DFT results

crystal  case  functional  remark  result
Cu$_{2}$O(100) with a bridging OH density of 5.6 nm⁻², as a model of the native oxide on Cu  reaction O-H* + Mo(cht)(CO)3 → O-Mo(CO)3(cht·H)* (Mo(cht)(CO)3 = tricarbonyl(cycloheptatriene)molybdenum), 1.43 nm² supercell  r2SCAN+rVV10  -  d_H-C (new bond, product state) 1.10 Å; d_Mo-O (new bond, product state) 2.13 Å
amorphous Al$_{2}$O$_{3}$ surface bearing 7.2 OH groups per nm²  reaction O-H* + IiPr → O* and (IiPr·H)* (IiPr = 1,3-diisopropylimidazol-2-ylidene), 2.22 nm² supercell  r2SCAN+rVV10  one patch of a glass that a learned potential made; the path is probably at a poor site; the slab has a lower form  d_H-C (new bond, product state) 1.11 Å
OH/NH-covered β-Si$_{3}$N$_{4}$(0001), with 6.0 OH nm⁻² and 6.0 NH nm⁻²  reaction O-H* + Ru(PhEt)(Et-chd) → O-Ru(PhEt)(Et-chd·H)* (Ru(PhEt)(Et-chd) = (1-ethyl-1,4-cyclohexadiene)(ethylbenzene)ruthenium), 1.50 nm² supercell  r2SCAN+rVV10  the slab has a lower form  d_H-C (new bond, product state) 1.09 Å; d_Ru-O (new bond, product state) 2.25 Å
TiN(111) + 1 ML O (next-layer N sites) + 1/3 ML H (on O)  reaction O-H* + Ru(tmm)(CO)3 → O-Ru(CO)3(tmm·H)* (Ru(tmm)(CO)3 = tricarbonyl(trimethylenemethane)ruthenium), 0.93 nm² supercell  r2SCAN+rVV10  -  d_H-C (new bond, product state) 1.09 Å; d_Ru-O (new bond, product state) 2.32 Å